DFT-PBEsol run on Mg₂Pt₃Si (R3̄m), neutral magnesium on the silicon site (Mg_Si), 24-atom supercell, referenced to the pure elements finished: formation energy = 0.83 eV
DFT-r2SCAN run on MoNiAl₁₀ (R3̄), iron at the nickel position (Fe_Ni), 1/4 substitution finished: lattice parameter along the a axis = 4.879 Å, c = 25.97 Å, ⟨dNN⟩ (dopant site, 12-fold coordination) = 2.717 Å, ΔV/V (per-atom volumes) = -0.532 %
DFT (LDA) run on Zr₃IrRhAuZn₃ (P3), lithium at the zinc position (Li_Zn), 1/9 substitution (remark: doubtful: it includes the strain energy of another functional's geometry) finished: substitutional energy = 0.43 eV
DFT-r2SCAN run on Ta₃Mn (Pm3̄n), neutral tantalum on the manganese site (Ta_Mn), 32-site supercell finished: average outward relaxation of the first-neighbor shell around the defect = 0.060 Å, maximum atomic displacement in the host lattice = 0.060 Å
DFT-PBEsol run on La₂SbO₂ (I4/mmm) finished: mean density of states in a window of roughly ±0.2 eV centred on EF = 0.173 states/eV per atom
PET-OMat-S (machine-learned potential) run on Mn2Fe4Ni (R-3m), (11-20) surface, 3.6 Å film finished: E_surf = 2.52 J/m2
DFT-HSE06 run on SrCaCr₂O₈ (100) surface (I4̄m2), thickness t = 3.7 Å finished: E_surf = 0.29 J/m2
DFT-PBEsol run on rock-salt americium phosphide finished: lattice parameter along the a axis = 5.631 Å, ρ = 10.19 g/cm³, average distance from each atom to its closest neighbor = 2.816 Å, average distance from P to its 6 nearest neighbors = 2.816 Å [measured: a = 5.711 Å (NaCl type)]
DFT-PBEsol run on LaEu₂Al₆Ge₆ (P3̄1m) finished: average volume per atom = 21.6 Å³ per atom
DFT-r2SCAN run on BaSrAg₂Sb₂ (P3̄m1), tin at the antimony position (Sn_Sb), 1/8 substitution finished: substitutional energy = 1.14 eV
DFT (LDA) run on Ba5SeS3Te (Cm) (remark: doubtful: it includes the strain energy of another functional's geometry) finished: ΔHf = -2.22 eV atom⁻¹
DFT-r2SCAN run on Mo3Ru (Pm-3n) finished: mean density of states in a window of roughly ±0.4 eV centred on EF = 1.038 states/eV per atom
DFT-r2SCAN run on MoRh2Cu (I4/mmm), (100) surface, 7.7 Å film finished: average distance from each atom to its closest neighbor = 2.584 Å, separation of the film's two opposite outermost atomic planes = 5.795 Å, shortest interatomic distance d_min = 2.537 Å
GAM run on CdHg₂ZnS₄ (112̄0) surface (P3m1), thickness t = 10.1 Å finished: ionization potential = 5.82 eV
evGW0@r2SCAN run on MgAs3P (Pc) finished: energy at which optical absorption first reaches 10 per micrometre = 2.210 eV, optical reflectance for 589 nm light = 34.32 %, index of refraction at 589 nm = 3.793, imaginary refractive index (589 nm) = 0.355, index of refraction at 193 nm = 1.882, imaginary refractive index (193 nm) = 2.726
DFT-HSE06 run on FrPbF₃ (R3c), indium at the lead position (In_Pb), 1/6 substitution finished: computed largest energy gap near the Fermi level = 2.250 eV, computed HOMO-LUMO energy gap ΔEHL = 1.073 eV, total spin magnetic moment of the cell = 1 Bohr magnetons, highest spin magnetic moment among all atomic sites = 0.465 Bohr magnetons
r2SCAN+rVV10 run on Ag₃CuIn₄Te₈ (P4̄), arsenic at the tellurium position (As_Te) (next to 1 Ag, 1 Cu and 2 In), 1/16 substitution finished: computed largest energy gap near the Fermi level = 0.448 eV, computed HOMO-LUMO energy gap ΔEHL = 0.000 eV
DFT-HSE06 run on Li2In2STe3 (C2) finished: computed largest energy gap near the Fermi level = 2.261 eV, computed HOMO-LUMO energy gap ΔEHL = 2.261 eV
r2SCAN+D3(BJ) run on Sr₆Ru₃O₁₄ (P3), osmium at the ruthenium position (Os_Ru) (site 2 of 3), 1/6 substitution (remark: not the ground state) finished: mean density of states in a window of roughly ±0.4 eV centred on EF = 0.193 states/eV per atom, spin polarization around the Fermi energy = -94.18 %, total spin magnetic moment of the cell = 12 Bohr magnetons, highest spin magnetic moment among all atomic sites = 1.743 Bohr magnetons
DFT-PBEsol run on Fe₄Pt₃Ni (C2/m) finished: bulk modulus B = 228 GPa
DFT-HSE06 run on zircon (ZrSiO₄), selenium at the silicon position (Se_Si), 1/6 substitution (remark: doubtful: it includes the strain energy of another functional's geometry) finished: substitutional energy = 8.73 eV
DFT-r2SCAN run on Hf₉TiN₄ (P1̄), dopants on nearby sites finished: closest separation of the Ti atom pair = 2.925 Å
DFT-PBEsol run on Pd₉Sn₂Bi (P4/mmm) finished: bulk modulus B = 169 GPa
r2SCAN+SOC run on MgZr4Cu (P4/mmm), Ca substituting for Mg, 1 in 4 finished: mean density of states in a window of roughly ±0.4 eV centred on EF = 0.803 states/eV per atom